At the PET-OMAD-S (machine-learned potential) level, SnSi3C4 in R3m, No. 160 shows a formation energy of 0.11 eV per atom. At the SevenNet-0 (machine-learned potential) level, Mo4GaS8 in F-43m, No. 216 shows a formation energy of -0.82 eV per atom. At the DFT (PBEsol) level, In2GaAlSbAs3 in Pmm2, No. 25 shows a formation energy of -0.21 eV per atom. At the MACE-MPA-0 (machine-learned potential) level, a free-standing 2D crystal of PbBr2 in P-3m1, No. 164 (thickness 1 layer) (remark: doubtful: it includes the strain energy of another functional's geometry) shows a formation energy of -1.10 eV per atom. According to DFT-LDA, a free-standing 2D crystal of HfTiSe2Te2 in Pm, No. 6 (thickness 1 layer) (remark: doubtful: it includes the strain energy of another functional's geometry) has a formation energy of -0.91 eV per atom. At the DFT (PBE) level, FePdSi2 in P2_1, No. 4 shows a formation energy of -0.40 eV per atom. At the DFT (PBE) level, GaInAsSb in P3m1, No. 156 (remark: doubtful: it includes the strain energy of another functional's geometry) shows a formation energy of -0.19 eV per atom. At the PBE+D3 level, SnGe3 in R3m (remark: doubtful: it includes the strain energy of another functional's geometry) shows a formation energy of 0.06 eV per atom. According to MACE-MPA-0+D3(BJ) (machine-learned potential), K2TaNbO6 in Fm-3m has a formation energy of -2.77 eV per atom. According to DFT (PBEsol), MgZnSe2 in R-3m, No. 166 has a formation energy of -0.81 eV per atom. According to r2SCAN+D3(BJ), a free-standing 2D crystal of brucite MgH2O2 in P-3m1, No. 164 (thickness 1 layer) has a formation energy of -1.87 eV per atom. According to PET-OMat-S (machine-learned potential), Mn2FeGe in Ama2 has a formation energy of -0.10 eV per atom. At the DFT (PBE) level, IrCoSi2 in P21 shows a formation energy of -0.57 eV per atom. At the DFT (PBE) level, a free-standing 2D crystal of NbOSe in P6_3mc, No. 186 (thickness 1 layer) (remark: doubtful: it includes the strain energy of another functional's geometry) shows a formation energy of -1.44 eV per atom. According to DFT (PBE), MgZn5O6 in P31m, No. 157 has a formation energy of -1.65 eV per atom. According to DFT (PBEsol), Hf5ZrSi2O16 in I-4m2, No. 119 has a formation energy of -3.44 eV per atom. At the r2SCAN meta-GGA level, ScInAl2O6 in R3, No. 146 (remark: doubtful: it includes the strain energy of another functional's geometry) shows a formation energy of -3.06 eV per atom. According to DFT (PBE), BaSr3Mn4O12 in P-6m2, No. 187 (remark: not the ground state) has a formation energy of -2.28 eV per atom. According to PBE+D3(BJ), a free-standing 2D crystal of NbWS4 in Pmma, No. 51 (thickness 1 layer) has a formation energy of -0.96 eV per atom. According to DFT (PBEsol), Li4Cl3Br in C2/m, No. 12 has a formation energy of -1.82 eV per atom. In the lab, ZrN (Fm-3m) shows a formation enthalpy of -87 kcal/mol, or -1.89 eV/atom (298 K). At the r2SCAN meta-GGA level, ZrN in P63/mmc (remark: doubtful: it includes the strain energy of another functional's geometry) shows a formation energy of -1.90 eV per atom. According to PET-MAD-S 1.6 (machine-learned potential), Pt2SSeTe2 in P3m1, No. 156 (remark: doubtful: it includes the strain energy of another functional's geometry) has a formation energy of -0.36 eV per atom. According to PET-OMAD-S (machine-learned potential), HgZn3S2Se2 in Cm, No. 8 has a formation energy of -0.59 eV per atom. At the DFT (PBEsol) level, SnGeO4 in P21/c shows a formation energy of -1.60 eV per atom.